DFT results

We ran ωB97M-V//r2SCAN+rVV10 with a CCSD(T) cluster correction on the reaction O-H* + BuCN → O-(BuCN·H)* (BuCN = pentanenitrile) on methylated amorphous SiO2 (a model of SiOCH), with 2.8 Si-CH3 and 1.4 OH per nm² (1.45 nm² cell) (remark: r2SCAN+rVV10 missed its lab check on barriers; one patch of a glass that a learned potential made; the slab may have a lower form) and found that its energy of the transition state with respect to the separated reactants is 1.53 eV.